Computed values

1. gaseous Al(SiCl3)Cl2, name: dichloro(trichlorosilyl)aluminium: ωB97M-V//ωB97X-D3(BJ) change in the cation's energy on relaxing from the neutral's geometry (the cation is rearranged) -1.29 eV, change in the anion's energy on relaxing from the neutral's geometry -1.01 eV
2. gaseous BiPh3, name: triphenylbismuth: ωB97M-V//ωB97X-D3(BJ) change in the cation's energy on relaxing from the neutral's geometry -0.49 eV